DFT results

H-Ge(111) surface with each top Ge atom singly terminated, etch step Br2(g) → Br (on a further Ge) + Br (on the site's own Ge), with the surface's Ge-Ge and Ge-Ge (the named bond) parted, and Ge-H formed (the first reaction of Br2 near the Ge-Ge back bond of (*Ge)3GeH), 1.25 nm² cell
functional: HSE06-D3(BJ)//r²SCAN+rVV10
remark: r2SCAN+rVV10 missed its lab check on barriers; a lower path may exist; another bond may react more easily
E_act (adsorbed reactants → TS): 0.87 eV
transition-state energy minus the sum of the isolated reactant energies: 0.44 eV
back-reaction barrier: 0.94 eV
overall activation energy (maximum energy increase from any state to any subsequent state): 0.87 eV

low-cristobalite SiO₂(101) with 4.9 single silanol groups per square nanometre, reaction O-Co(EtCp)* + H2O → O-Co(OH)* + EtCpH (co-reactant's ligand exchange; following O-H* + Co(EtCp)2 → O-Co(EtCp)* + EtCpH; the grafted Co is bonded to one O and one OH of the surface), 1.63 nm² cell
functional: transition-state theory on rev-vdW-DF2//r²SCAN+rVV10
remark: r2SCAN+rVV10 missed its lab check on barriers; a spin crossing wasn't calculated; its electronic state is in doubt; the products lie above the transition state
log10 of the rate coefficient in s⁻¹ for crossing the barrier out of the adsorbed state at 100 °C: -5.4
log10 of the rate coefficient in s⁻¹ for crossing the barrier out of the adsorbed state at 200 °C: -1.4
log10 of the rate coefficient in s⁻¹ for crossing the barrier out of the adsorbed state at 300 °C: 1.2
log10 of the rate coefficient in s⁻¹ for crossing the barrier out of the adsorbed state at 400 °C: 3.0